Simulation summary

1. wz-GaN with a cation-site Sc concentration of 45.8%, cell and ions relaxed to zero stress, single Ga$_{26}$Sc$_{22}$N$_{48}$ SQS cell: hybrid DFT (HSE06) (remark: not checked against measurements) piezoelectrically stiffened longitudinal sound velocity along the c axis 6.89 km s⁻¹
2. amorphous phase of In-Ga-Zn-O with 1:3:6 cation stoichiometry, O atom (neighbours Ga at 1.88 Å (which has 4 O), Zn at 2.01 Å (4 O), Zn at 2.02 Å (4 O), Ga at 2.10 Å (5 O)), quenched structure 2, no defects, broadening of 1 eV, energy axis shifted so the ZnO peak matches experiment: r²SCAN with a full core hole (remark: such values missed their lab check; a learned potential made the glass) rising-edge energy at 0.25 Mb in the O K-edge absorption spectrum 532.46 eV, centroid energy of the O K-edge absorption spectrum between 528 and 548 eV 538.61 eV, location of the 1st of 2 maxima in the O K-edge absorption cross-section 533.8 eV, energy position of oxygen K-edge XANES peak 2 of 2 538.8 eV
3. AlN in the wurtzite structure, stress-free, single domain: r²SCAN+rVV10 clamped-ion piezoelectric constant e33 -0.43 C/m², e33 (internal-strain contribution) 1.94 C/m², clamped-ion elastic stiffness constant c33 474 GPa
4. SiO$_{2}$(101) (α-cristobalite) with a trimethylsilyl (TMS) coverage of 2.4 nm⁻², bound through O, and an OH coverage of 2.4 nm⁻², etch step (*O)Si(CH3)3 + HF(g) + H2O(g) → (*O)SiF(CH3)2 + CH4(g) + H2O(g) (HF replacing CH3, with H2O as the proton's relay), 1.63 nm² surface cell: r²SCAN+rVV10 r(Si–F) for the newly formed bond, product 1.60 Å
5. a-InGaZnO$_{4}$ cooled at a rate of 270 × 10¹² K/s, O atom (bonded to 1 In and 2 Ga; 2.81 Å from the defect) at interstitial H (charge -1; as a hydroxyl; nearest metals Ga at 2.2 Å, In at 2.6 Å, In at 2.6 Å, Zn at 2.9 Å and In at 3.4 Å): LAK on r²SCAN geometries (remark: such values missed their lab check; a learned potential made the glass; it may ionize in a larger cell; metals trap two of the electrons, and in HSE06 such forms are almost never as stable as charge +1) nuclear quadrupole coupling constant C_Q of ¹⁷O 5.76 MHz
6. gaseous Mo(EtCp)2⁺, quartet, cation of: bis(ethylcyclopentadienyl)molybdenum: ωB97X-D3(BJ) zero-point vibrational energy (ZPVE) 7.746 eV
7. Zr at the metal/ceramic-type coincidence boundary joining Cu(111) to the Si-terminated (111) face of 3C-SiC, one solute atom per 0.72 nm², with SiC strained -1.4% and -1.4% to fit a 13:9 surface-cell match at 13.9° rotation: DFT-PBEsol (remark: the same calculation in r2SCAN missed its lab check; an idealized interface, with no sites tried inside the SiC; the conductor would break within itself first; includes a transfer of charge that parted faces wouldn't have) Rice-Wang strengthening energy per solute atom (positive = strengthening, negative = embrittling), solute remaining on the SiC surface 0.31 eV
8. Rh (Fm-3m): r²SCAN + spin-orbit coupling + Boltzmann transport electron-phonon resistivity ρ$_{e}$-ph at T = 295 K 4.78 μΩ·cm, electron-phonon resistivity ρ$_{e}$-ph at T = 373 K 6.21 μΩ·cm, electron-phonon resistivity ρ$_{e}$-ph at T = 673 K 11.6 μΩ·cm
9. gaseous SiF2BrI, name: bromodifluoroiodosilane: PBE0-D3(BJ)//ωB97X-D3(BJ) (remark: not checked against measurements) adiabatic electron affinity (AEA) 1.25 eV, negative-ion vertical detachment energy 2.84 eV
10. gaseous BMe2(AsH3), name: (arsine)dimethylboron: ωB97X-D3(BJ) (remark: the neutral has a lower form) zero-point vibrational energy (ZPVE) 2.759 eV
11. a free-standing (-111) film of 5 cation layers cut from monoclinic (P21/c) Hf0.5Zr0.5O2, Hf and Zr in alternate planes, with 1 × (O replaced by 2 Cl) on each face per 44 Å² cell: r²SCAN+rVV10 (remark: not checked against measurements) effective coordination number in cation layer 1, counted from the surface with the higher vacuum level 6.4, effective coordination number in cation layer 2, counted from the surface with the higher vacuum level 6.8, effective coordination number in cation layer 3, counted from the surface with the higher vacuum level 6.7, effective coordination number in cation layer 4, counted from the surface with the higher vacuum level 6.8, effective coordination number in cation layer 5, counted from the surface with the higher vacuum level 6.4
12. the Ru adatom on Ru/Si-terminated CsCl-type RuSi(211), ideal cut: DFT (r2SCAN) (remark: not checked against measurements; its lowest form is Ru on Si's site plus Si adatom; a lower path may exist; may include the magnetism of the slab's underside; uses lower magnetic states in which it wasn't relaxed; this ideal face wouldn't be stable in equilibrium) Vineyard prefactor for hopping across [01-1] 190 THz, magnitude of the imaginary phonon frequency at the diffusion saddle point, across [01-1] 1.9 THz
13. (103) twin boundary of monoclinic HfO$_{2}$: DFT (r2SCAN) (remark: a lower structure may exist; may depend on the cell's size) minimum Hf-Hf separation 3.19 Å, min. Hf–O distance, d$_{min}$ 1.98 Å, minimum O-O separation 2.44 Å
14. layer of adsorbed CHC on aluminum-terminated Al$_{3}$Ti (110), surface cell area 1.4 nm²: RPBE//rev-vdW-DF2 (remark: not checked against measurements; the surface itself rearranges; lies above a mixture of thinner and denser layers in rev-vdW-DF2) mean formation energy per adsorbate at 2.9 per nm², against CH$_{4}$(g) and H$_{2}$(g) 3.72 eV
15. otherwise H-terminated Si$_{0.75}$Ge$_{0.25}$(001)-(2×1), coherently strained to Si (−1.0% strain), reaction Ge2H6(g) → GeH3* + GeH3* (dissociative adsorption) at the two atoms of one dimer (bare Ge and bare Ge), 2.36 nm² surface cell: RPBE//r²SCAN+rVV10 (remark: not checked against measurements; one random arrangement of the alloy) adsorption energy before reaction, E(adsorbed) − E(separated) 0.26 eV, E(product, best site found) − E(separated reactants) -1.27 eV
16. initially clean TiN(100) with 1.4 F atoms added per nm², recoil ejection of F from the surface, PKA: outermost F with 1 F–Ti bond to the surface, E$_{PKA}$ = 6.416 eV, direction: outward normal, cell: 0.71 nm², temperature: 0 K, one trajectory: r²SCAN molecular dynamics (remark: the fragment may still share charge with the slab where its flight was stopped) fluorine height increase Δh at 6.9 fs 0.54 Å, fluorine height increase Δh at 14.78 fs 1.07 Å, fluorine height increase Δh at 22.28 fs 1.51 Å, fluorine height increase Δh at 32.41 fs 2.05 Å, fluorine height increase Δh at 43.48 fs 2.59 Å
17. bare Cu(111) vs. β-Si$_{3}$N$_{4}$(0001) (6.0 nm⁻² OH, 6.0 nm⁻² NH), initial uptake of HfCl4 after the inhibitor 3-hexyne (100 Pa; a full layer wherever it stays), precursor partial pressure 10 Pa: transition-state theory on rev-vdW-DF2//r²SCAN+rVV10 (no better than guessing on published processes) (remark: this method missed its lab check on sticking probabilities; first steps on ideal surfaces, not a film's selectivity; the limits are for a further step that takes 1 s or no time; the slab has a lower form; this approach missed its lab check on selectivity; uptake on Cu(111) is rough; uptake on hydroxylated Si3N4 may be too low) lower-bound estimate of the decadic logarithm of the uptake-rate ratio of Cu(111) to hydroxylated Si$_{3}$N$_{4}$ at 150 °C -8.8, lower-bound estimate of the decadic logarithm of the uptake-rate ratio of Cu(111) to hydroxylated Si$_{3}$N$_{4}$ at 250 °C -5.3, lower-bound estimate of the decadic logarithm of the uptake-rate ratio of Cu(111) to hydroxylated Si$_{3}$N$_{4}$ at 350 °C -3.3, upper bound of log10 of the Cu(111)-to-hydroxylated-Si$_{3}$N$_{4}$ uptake-rate ratio at 150 °C 9.2, upper bound of log10 of the Cu(111)-to-hydroxylated-Si$_{3}$N$_{4}$ uptake-rate ratio at 250 °C 5.9, upper bound of log10 of the Cu(111)-to-hydroxylated-Si$_{3}$N$_{4}$ uptake-rate ratio at 350 °C 7.7
18. the product complex of the gas-phase ligand exchange MoOF4 + AlCl3 → MoOClF3 + AlCl2F, singlet: ωB97X-V molybdenum–fluorine distance for the bond that the reaction cleaves 2.25 Å, MBO of the Mo–F bond that breaks in the reaction 0.29, aluminum–chlorine distance for the bond that the reaction cleaves 4.76 Å, MBO of the Al–Cl bond that breaks in the reaction 0.00, Mo–Cl distance (bond formed in the reaction) 2.21 Å, MBO(Mo–Cl) for the bond formed during the reaction 1.19
19. half-Heusler SnCuMg, orientation-averaged, single crystal, diffuse surface scattering (p = 0): PBEsol + a Boltzmann size-effect model (remark: not checked against measurements; its bulk resistivity comes from a calculation that missed its lab check) square-wire resistivity at 295 K and 5 nm linewidth 25.9 μΩ·cm, square-wire resistivity at 295 K and 10 nm linewidth 15.7 μΩ·cm, square-wire resistivity at 295 K and 20 nm linewidth 10.5 μΩ·cm, square-wire resistivity at 295 K and 50 nm linewidth 7.32 μΩ·cm
20. adsorbed Ag3 cluster on fully H-capped 4H-SiC(0001) (one Si–H bond per top-layer Si), lowest-energy 3D or upright configuration: r²SCAN+rVV10 closest Ag···Ag contact within the cluster 2.61 Å, d$_{min}$ to surface H 1.97 Å, total Bader charge of the cluster 0.14 e, Σm_Hirshfeld over the cluster atoms (spin only) 0.5 μ_B, energy to detach the cluster from the support with its shape held frozen (positive if bound) 0.92 eV
21. SiO$_{2}$ (amorphous, Si:OH = 6:1, model formula Si$_{36}$O$_{75}$H$_{6}$), reaction Si-O + HCl → Si-Cl + H-O of one molecule with one Si-O bond, at one 1.61 Å bond picked for a low product, with the attacked Si bonded to 4 O, and the leaving O to 2 Si at an angle of 141° to the bond, with the molecule beside it, before it reacts: r²SCAN+rVV10 (remark: the glass is a bond-switching model) Bader effective charge of the Si being attacked 3.26 e, AIM charge on the departing oxygen atom -1.64 e, q$_{Bader}$(Cl of the molecule) -0.30 e, transferred-H Bader charge 0.30 e
22. the asymmetric 27.8° grain boundary (2 -8 7)/(-10 4 1) (Σ13) in L12 Al3Li: RPBE (remark: not checked against measurements; sensitive to the k-points) GB energy 0.49 J/m²
23. clean Co(0001), band of the C-C stretch of CH3 bonded to C (mixed with the rock of CH3 bonded to C; skeletal bend at S bonded to C and three Co; one mode per cell) at the reacting site after the step EtSH → SEt* + H* (EtSH dissociates at a bond to H), cell area 0.8 nm²: r²SCAN+rVV10 (remark: not checked against measurements; the product may have lower forms) infrared intensity per cell for polarization perpendicular to the surface 0.7 km/mol
24. GaMe3 adsorbed on hydroxylated hexagonal La2O3(0001), with 10.0 OH per nm², coverage 0.83 per nm², intact: ωB97M-V//r²SCAN+rVV10 (remark: not checked against measurements; one of several forms of this termination; the surface is metastable, as it has a lower form; a bond of the surface opens) E$_{ad}$ (negative values indicate attraction to the surface) -1.64 eV
25. tungstenite (tungsten disulfide) (P6$_{3}$/mmc), N-Cl pair (N$_\text{S}$–Cl$_\text{S}$), 2H polytype, at the measured lattice, charge 0, C3v symmetry, local vibrational mode: the 3rd highest of 3, mostly of atoms other than the defect's N, in a phonon gap: DFT (r2SCAN) (remark: its lab check passed, but had no case like this) harmonic wavenumber shift Δν for ¹⁵N-for-¹⁴N substitution at the defect's nitrogen atom -0.1 cm^-1
26. clean Mo(110), reaction TaCl5 → TaCl4* + Cl* at a full inhibitor layer of (dimethylamino)trimethylsilane (bound by SiMe3(NMe2) → SiC5H14N* + ½ H2; 2.0 per nm²), cell footprint 1.54 nm², gas pressure set to 10 Pa: transition-state theory on r²SCAN+rVV10 (remark: not checked against measurements; from a constrained structure, not a true saddle; the inhibitors move aside, over an unknown barrier; the top may be a constrained point on the way into the layer; with estimated vibrations) log₁₀ of the net reaction rate per surface site (s⁻¹) at 250 °C, side reactions ignored 4.1, log₁₀ of the net reaction rate per surface site (s⁻¹) at 400 °C, side reactions ignored 4.0, log₁₀ of the net reaction rate per surface site (s⁻¹) at 550 °C, side reactions ignored 3.9
27. gas-phase reaction BiCl2(NH2) → BiCl2 + NH2: ωB97M(2)//PBE0-D3(BJ) (remark: not checked against measurements) bond-breaking enthalpy at 298 K 240.5 kJ mol⁻¹
28. monoclinic Hf$_{0.5}$Zr$_{0.5}$O$_{2}$ (P21/c) alloyed with Ge at 18.8% of the metal sites, cell and ions relaxed to zero stress, single Hf$_{13}$Zr$_{13}$Ge$_{6}$O$_{64}$ SQS cell: DFT (r2SCAN) (remark: the monoclinic phase is strongly distorted) average low-frequency dielectric constant at constant strain 18.6, smallest principal static relative permittivity, strain-clamped 15.6, intermediate principal clamped static permittivity ε^S 19.2, highest principal component of the static clamped-strain permittivity 21.1
29. CaBe2Ge2-type Pd$_{2}$SrSb$_{2}$, at the r2SCAN equilibrium geometry: LAK + Boltzmann transport with a constant mean free path (remark: the same calculation in r2SCAN missed its lab check; so anisotropic that a polycrystal's value can lie far from the mean) Hall carrier concentration n$_{H}$ at 295 K (from the magnitude of the mean R$_{H}$) 7.23 ×10²² cm⁻³, Hall mobility at 295 K divided by the mean free path in nm 0.470 cm²/(V s)
30. PH$_{3}$ bound to hydroxylated α-Al$_{2}$O$_{3}$(0001), areal density of bridging OH 15.3/nm², molecular adsorption, coverage 0.73 nm⁻²: ωB97M-V//r²SCAN+rVV10 (remark: not checked against measurements) E$_{ad}$ (negative values indicate attraction to the surface) -0.33 eV
31. Cl substituting for Mo at the coincidence interface of tetragonal MoSi2(110) with Ti(0001), one impurity atom per 0.71 nm², near-coincidence match of 4:9 surface cells, in-plane rotation 0.1°, misfit accommodated by straining the titanium 2.8% and 2.5%: RPBE (remark: the same calculation in r2SCAN missed its lab check; an idealized interface, with no sites tried inside the Ti; the conductor would break within itself first) Rice-Wang strengthening energy per solute atom (positive = strengthening, negative = embrittling), solute remaining on the MoSi$_{2}$ surface -2.45 eV
32. the gas-phase dissociative electron attachment e⁻ + SnH3(OH) → SnH2(OH)⁻ + H: B2GP-PLYP-D3(BJ)//ωB97X-D3(BJ) (remark: not checked against measurements) thermochemical threshold at 0 K 1.03 eV